According to PET-MAD-S 1.6 (machine-learned potential), Sr6Ca2N4Se (space group R3m) (+1.6% biaxial strain in the (0001) plane) (remark: without LO-TO splitting) has a top optical phonon of 415 cm⁻¹.
According to r²SCAN+rVV10, Ba2NiGe (space group R3m, rhombohedral) has a density of states within about 0.2 eV of the Fermi level of 0.782 states/eV per atom and a mean Fermi velocity of 2.718 10⁵ m/s.